Computed values

At the DFT-r2SCAN level, Sn2HgCdS4 in #121 shows an atomic volume of 30 A^3/atom.